First-principles data

At the RPBE on rescaled r2SCAN geometries level, S trapped at a vacancy of Ti in TiAl (P4/mmm) (S next to 4 Ti and 8 Al, including the vacancy's formation, S taken from H2S with release of H2, removed Ti referred to the pure element) (remark: not checked against measurements; run without spin, though r2SCAN would give the crystal moments) shows an energy of solution ΔE$_{sol}$ (ZPE not included) of 0.61 eV and a dissolution energy with r2SCAN zero-point correction of 0.52 eV.